Simulation summary

We ran RPBE//rev-vdW-DF2 on the dissociation HCOOH* → CHOH* + O* on the Mo(110) surface precovered with 1.1 toluene molecules per nm² (A = 1.75 nm²) (remark: the clean surface's cell may differ in width) and found that its ΔETS relative to the clean surface (gas-phase reference for both) is 0.20 eV. We ran optB88-vdW//rev-vdW-DF2 on the reaction Rh(acac)(cod)* → Rh(cyclo[CH2CH2CHCHCH2CHCHCH])(acac)* + H* on Rh(211) precovered with 7.9 NH per nm² (1.78 nm² cell, acac: acetylacetonate, cod: 1,5-cyclooctadiene) (remark: the same calculation in rev-vdW-DF2 missed its lab check on clean surfaces' barriers; the surface itself rearranges; the clean surface was searched harder than the layer; it binds differently on the clean surface) and found that its ΔETS relative to the clean surface (gas-phase reference for both) is 2.71 eV. We ran rev-vdW-DF2 on the reaction Ru(hfac)2(CO)2* → Ru(hfac)2(CO)* + CO* on Ru(0001) precovered with 15.7 Zn per nm² (1.59 nm² cell, hfac: hexafluoroacetylacetonate) (remark: this method missed its lab check on clean surfaces' barriers; it binds differently on the clean surface) and found that its ΔETS relative to the clean surface (gas-phase reference for both) is 4.34 eV. We ran rev-vdW-DF2 on CH3CH2OH(ads) → CH2CH2OH(ads) + H(ads) on acetylacetonate-covered Ir(111) (3.1 ligands/nm²) (1.61 nm² cell, acac: acetylacetonate) (remark: this method missed its lab check on clean surfaces' barriers; the layer has a lower arrangement that the search missed; the layer rearranges into a higher form than its reference, and a lower one may exist; the search may have missed a lower arrangement of the layer; the clean surface's cell may differ in width) and found that its ΔETS relative to the clean surface (gas-phase reference for both) is 0.80 eV.